Compound	Case	Method	Remark	Isotropic ⁸⁹Y hyperfine coupling a [MHz]	Axial ⁸⁹Y hyperfine coupling b (A∥ = a + 2b) [MHz]
bixbyite Y2O3	H_{i}-H_{i}, charge -1, spin 1/2, about C3 symmetry, nucleus: Y with 6 O at 2.25 to 2.34 Å, 4.44 Å from the atom with the most spin, mean of 3 alike	r2SCAN on HSE06 geometries	this charge is never the stable one; the isotropic part lacks core polarization	-2.03	-0.24